Formula	Space group	Case	Functional	Density of states within about 0.2 eV of the Fermi level [states/eV per atom]	Energy relative to the unstrained cell [meV/atom]	Mean in-plane stress, positive in tension [GPa]
GeSi₈C	R3m	+1.5% biaxial strain in (101̄0), no Poisson relaxation	r²SCAN	0.038	6.394	3.601